First-principles data

| Formula | System | Theory | Remark | Segregation energy from a substitutional site in bulk NiAl (negative if bound) (mean per antisite atom) [eV] |
|---|---|---|---|---|
| Σ75 (3 $\bar{4}$ 0)/(2 $\bar{1}$1 10) asymmetric GB (52.2°) of CsCl-type NiAl with Ni occupying Al sites | most stable configuration found, antisite areal density 1.63 nm⁻² | r2SCAN | not checked against measurements; may depend on the cell's size | -0.83 |